Task: estimate the transition-state theory on r2SCAN+rVV10 result for the reaction Ru(tmm)(CO)3 → Ru(tmm)(CO)2* + CO* (Ru(tmm)(CO)3 = tricarbonyl(trimethylenemethane)ruthenium) at a full inhibitor layer of benzotriazole (bound by benzotriazole → C6H4N3* + ½ H2; 5.0 per nm²), less one molecule per cell, on bare TiN(100) slab (10 Pa gas pressure, 1.78 nm² cell) (remark: not checked against measurements; a higher saddle may lie on the way; from a constrained structure, not a true saddle; the product can fall back, so it assumes a further step that takes 1 s; with estimated vibrations).
Answer: log10(r_net / s⁻¹) per site at 150 °C, competing reactions neglected -30.7, log10(r_net / s⁻¹) per site at 250 °C, competing reactions neglected -27.1 and log10(r_net / s⁻¹) per site at 350 °C, competing reactions neglected -24.9

Task: estimate the transition-state theory on optB88-vdW//r2SCAN+rVV10 result for the reaction MeSO3H → CH3O3S* + H* (by C-H scission; MeSO3H = methanesulfonic acid) on bare Cu(111) (0.88 nm² cell, gas at 10 Pa) (remark: r2SCAN+rVV10 missed its lab check on sticking probabilities; assumes that the H is carried off; with estimated vibrations).
Answer: log10(r_net / s⁻¹) per site at 150 °C, competing reactions neglected -10.7, log10(r_net / s⁻¹) per site at 250 °C, competing reactions neglected -8.7, log10(r_net / s⁻¹) per site at 350 °C, competing reactions neglected -7.2 and log10(r_net / s⁻¹) per site at 450 °C, competing reactions neglected -6.1

Q: What does transition-state theory on HSE06-D3(BJ)//r2SCAN+rVV10 give for the reaction O-[C8H11O2Si]* + MoCl5 → O-MoCl4* + [C8H11O2Si]Cl at a full inhibitor layer of trimethoxy(phenyl)silane (bound by SiPh(OMe)3 + H* → SiC8H11O2* + CH4O; 2.1 per nm²) on amorphous SiO₂ film surface with an areal OH density of 4.1/nm² (10 Pa gas pressure, 1.45 nm² cell) (remark: not checked against measurements; an unconfirmed saddle; one patch of a glass that a learned potential made; the slab has a lower form; with estimated vibrations)?
A: The log10(r_net / s⁻¹) per site at 250 °C, competing reactions neglected is -16.2, the log10(r_net / s⁻¹) per site at 400 °C, competing reactions neglected is -12.8 and the log10(r_net / s⁻¹) per site at 550 °C, competing reactions neglected is -10.6.

Task: estimate the transition-state theory on HSE06-D3(BJ)//r2SCAN+rVV10 result for the reaction [CH3O3S]* + MoCl5 → Cl* + [CH3O3S]MoCl4 at a full inhibitor layer of methanesulfonic acid (bound by MeSO3H + OH* → CH3SO3* + H2O; 3.6 per nm²), less one molecule per cell, on amorphous Al2O3 with 7.2 OH per nm² (1.11 nm² cell, gas at 10 Pa) (remark: not checked against measurements; from a constrained structure, not a true saddle; in the adsorbed product the ligand only bridges to the surface; one patch of a glass that a learned potential made; the slab has a lower form; with estimated vibrations).
Answer: log10(r_net / s⁻¹) per site at 250 °C, competing reactions neglected -1.9, log10(r_net / s⁻¹) per site at 400 °C, competing reactions neglected -0.3 and log10(r_net / s⁻¹) per site at 550 °C, competing reactions neglected 0.5

Task: estimate the transition-state theory on optB88-vdW//r2SCAN+rVV10 result for the reaction [C5H9O2]* + Hf(NMe2)4 → NMe2* + [C5H9O2]Hf(NMe2)3 (Hf(NMe2)4 = tetrakis(dimethylamido)hafnium) at a full inhibitor layer of pivalic acid (bound by tBuCOOH + NH2* → C5H9O2* + NH3; 3.4 per nm²) on amorphous Si₃N₄ film surface with NH₂ and NH site densities of 4.3 and 4.3 nm⁻², respectively (10 Pa gas pressure, 1.16 nm² cell) (remark: not checked against measurements; from a constrained structure, not a true saddle; its edge-sharing tetrahedra may be unusually reactive; one patch of a glass that a learned potential made; other bonds change too; the final products' energy is unknown; the slab has a lower form; with estimated vibrations).
Answer: log10(r_net / s⁻¹) per site at 150 °C, competing reactions neglected -65.1, log10(r_net / s⁻¹) per site at 250 °C, competing reactions neglected -53.9 and log10(r_net / s⁻¹) per site at 350 °C, competing reactions neglected -46.3

Task: estimate the transition-state theory on r2SCAN+rVV10 result for the reaction [C2H5O]* + Ru(EtCp)2 → EtCp* + [C2H5O]Ru(EtCp) (Ru(EtCp)2 = bis(ethylcyclopentadienyl)ruthenium) at a full inhibitor layer of ethanol (bound by EtOH + OH* → C2H5O* + H2O; 4.7 per nm²), less one molecule per cell, on amorphous Ta₂O₅ film surface with an areal OH density of 4.7/nm² (10 Pa gas pressure, 1.27 nm² cell) (remark: not checked against measurements; no saddle was found; one patch of a glass that a learned potential made; the products lie above the transition state; the slab has a lower form; with estimated vibrations).
Answer: log10(r_net / s⁻¹) per site at 150 °C, competing reactions neglected -26.7, log10(r_net / s⁻¹) per site at 250 °C, competing reactions neglected -20.9 and log10(r_net / s⁻¹) per site at 350 °C, competing reactions neglected -17.0

Q: What does transition-state theory on r2SCAN+rVV10 give for the reaction [C4H9S]* + Ru(chd)(CO)3 → [C4H9S]Ru(chd)(CO)2* + CO (Ru(chd)(CO)3 = tricarbonyl(1,3-cyclohexadiene)ruthenium) at a full inhibitor layer of butanethiol (bound by BuSH → C4H9S* + ½ H2; 5.7 per nm²) on bare (0001) face of ruthenium (10 Pa gas pressure, 1.57 nm² cell) (remark: not checked against measurements; from a constrained structure, not a true saddle; the final products' energy is unknown; with estimated vibrations)?
A: The log10(r_net / s⁻¹) per site at 150 °C, competing reactions neglected is -74.9, the log10(r_net / s⁻¹) per site at 250 °C, competing reactions neglected is -61.4 and the log10(r_net / s⁻¹) per site at 350 °C, competing reactions neglected is -52.1.

Q: What does transition-state theory on rev-vdW-DF2//r2SCAN+rVV10 give for the reaction HfCl4 → HfCl3* + Cl* on adsorbate-free amorphous HfO₂ (10 Pa gas pressure, 1.19 nm² cell) (remark: this method missed its lab check on sticking probabilities; an unconfirmed saddle; one patch of a glass that a learned potential made; other bonds change too; the adsorbed molecule has a nearly broken bond; the product can fall back, so it assumes a further step that takes 1 s; with estimated vibrations)?
A: The log10(r_net / s⁻¹) per site at 150 °C, competing reactions neglected is 3.1, the log10(r_net / s⁻¹) per site at 250 °C, competing reactions neglected is 2.6, the log10(r_net / s⁻¹) per site at 350 °C, competing reactions neglected is 2.2 and the log10(r_net / s⁻¹) per site at 450 °C, competing reactions neglected is 1.9.

Q: What does transition-state theory on optB88-vdW//r2SCAN+rVV10 give for the reaction MoCl5 → MoCl4* + Cl* at a full inhibitor layer of diethyl disulfide (bound by Et2S2 → 2 C2H5S*; 2.7 per nm²), less one molecule per cell, on bare (110) face of tungsten (10 Pa gas pressure, 1.48 nm² cell) (remark: not checked against measurements; from a constrained structure, not a true saddle; the inhibitors move aside, over an unknown barrier; the product can fall back, so it assumes a further step that takes 1 s; with estimated vibrations)?
A: The log10(r_net / s⁻¹) per site at 250 °C, competing reactions neglected is -4.5, the log10(r_net / s⁻¹) per site at 400 °C, competing reactions neglected is -3.3 and the log10(r_net / s⁻¹) per site at 550 °C, competing reactions neglected is -2.5.

Q: What does transition-state theory on rev-vdW-DF2//r2SCAN+rVV10 give for the reaction Zr(NMe2)4 → Zr(NMe2)3* + NMe2* (Zr(NMe2)4 = tetrakis(dimethylamido)zirconium) on bare (0001) face of cobalt (10 Pa gas pressure, 0.84 nm² cell) (remark: this method missed its lab check on sticking probabilities; crowded by its periodic images; the product can fall back, so it assumes a further step that takes 1 s)?
A: The log10(r_net / s⁻¹) per site at 150 °C, competing reactions neglected is -2.3, the log10(r_net / s⁻¹) per site at 250 °C, competing reactions neglected is -1.8, the log10(r_net / s⁻¹) per site at 350 °C, competing reactions neglected is -2.0 and the log10(r_net / s⁻¹) per site at 450 °C, competing reactions neglected is -4.1.

Task: estimate the transition-state theory on optB88-vdW//r2SCAN+rVV10 result for the reaction H2 → H* + H* on unpassivated (010)-oriented NiSi (Pnma axes, with b the smallest lattice constant) (10 Pa gas pressure, 1.13 nm² cell) (remark: r2SCAN+rVV10 missed its lab check on barriers; assumes that the H is carried off; the slab has a lower form).
Answer: log10(r_net / s⁻¹) per site at 150 °C, competing reactions neglected -0.9, log10(r_net / s⁻¹) per site at 250 °C, competing reactions neglected -0.2, log10(r_net / s⁻¹) per site at 350 °C, competing reactions neglected 0.3 and log10(r_net / s⁻¹) per site at 450 °C, competing reactions neglected 0.7

Q: What does transition-state theory on rev-vdW-DF2//r2SCAN+rVV10 give for the reaction Ru(tmm)(CO)3 → Ru(tmm)(CO)2* + CO* (Ru(tmm)(CO)3 = tricarbonyl(trimethylenemethane)ruthenium) on bare (110) face of molybdenum (10 Pa gas pressure, 1.12 nm² cell) (remark: this method missed its lab check on sticking probabilities; a lower path may exist; the adsorbed molecule has a nearly broken bond; the product can fall back, so it assumes a further step that takes 1 s)?
A: The log10(r_net / s⁻¹) per site at 150 °C, competing reactions neglected is 1.8, the log10(r_net / s⁻¹) per site at 250 °C, competing reactions neglected is 1.6, the log10(r_net / s⁻¹) per site at 350 °C, competing reactions neglected is 1.5 and the log10(r_net / s⁻¹) per site at 450 °C, competing reactions neglected is 1.4.

Task: estimate the transition-state theory on HSE06-D3(BJ)//r2SCAN+rVV10 result for the reaction O-H* + Ru(tmm)(CO)3 → O-Ru(CO)3(tmm·H)* (Ru(tmm)(CO)3 = tricarbonyl(trimethylenemethane)ruthenium) at a full inhibitor layer of aniline (bound by aniline + OH* → C6H6N* + H2O; 4.2 per nm²), less one molecule per cell, on Cu2O(100) with 5.6 bridging OH per nm² (a model of copper's native oxide) (1.43 nm² cell, gas at 10 Pa) (remark: not checked against measurements; from a constrained structure, not a true saddle; the product can fall back, so it assumes a further step that takes 1 s; with estimated vibrations).
Answer: log10(r_net / s⁻¹) per site at 150 °C, competing reactions neglected -25.7, log10(r_net / s⁻¹) per site at 250 °C, competing reactions neglected -23.4 and log10(r_net / s⁻¹) per site at 350 °C, competing reactions neglected -21.9

Task: estimate the transition-state theory on rev-vdW-DF2//r2SCAN+rVV10 result for the reaction O-H* + MoCl5 → O-MoCl4* + HCl at a full inhibitor layer of ethanol (bound by EtOH + OH* → C2H5O* + H2O; 3.4 per nm²) on native oxide of molybdenum, modeled as amorphous MoO₃ with 4.1 OH per nm² (10 Pa gas pressure, 1.46 nm² cell) (remark: not checked against measurements; from a constrained structure, not a true saddle; one patch of a glass that a learned potential made; the products lie above the transition state; with estimated vibrations).
Answer: log10(r_net / s⁻¹) per site at 250 °C, competing reactions neglected 2.0, log10(r_net / s⁻¹) per site at 400 °C, competing reactions neglected 1.4 and log10(r_net / s⁻¹) per site at 550 °C, competing reactions neglected 1.2

Task: estimate the transition-state theory on rev-vdW-DF2//r2SCAN+rVV10 result for the reaction PCl3 → PCl2* + Cl* (opening one of the surface's Si-Si bonds) on Si(100)-(2×1) with Cl-Si-Si-Cl surface dimers (one Cl per dimer atom) (10 Pa gas pressure, 1.18 nm² cell) (remark: this method missed its lab check on sticking probabilities; the product can fall back, so it assumes a further step that takes 1 s).
Answer: log10(r_net / s⁻¹) per site at 150 °C, competing reactions neglected -26.9, log10(r_net / s⁻¹) per site at 250 °C, competing reactions neglected -24.3, log10(r_net / s⁻¹) per site at 350 °C, competing reactions neglected -22.5 and log10(r_net / s⁻¹) per site at 450 °C, competing reactions neglected -21.2

Task: estimate the transition-state theory on rev-vdW-DF2//r2SCAN+rVV10 result for the reaction [C2H4O]H* + MoCl5 → [C2H4O]MoCl4* + HCl at a full inhibitor layer of ethanol (bound by EtOH → C2H5O* + ½ H2; 4.2 per nm²) on bare (111) face of platinum (10 Pa gas pressure, 1.67 nm² cell) (remark: not checked against measurements; the reference layer relaxed to a lower form; with estimated vibrations).
Answer: log10(r_net / s⁻¹) per site at 250 °C, competing reactions neglected -3.6, log10(r_net / s⁻¹) per site at 400 °C, competing reactions neglected -3.1 and log10(r_net / s⁻¹) per site at 550 °C, competing reactions neglected -2.7